{"formula": "Ca4GeSeS4", "sg": "I4", "case": "gap: G0W0", "xc": "the Bethe-Salpeter equation (on r2SCAN's bands)", "separation of the first bright exciton from the lowest singlet [meV]": 0.000, "separation of the lowest singlet from the first that isn't dark [meV]": 0.000}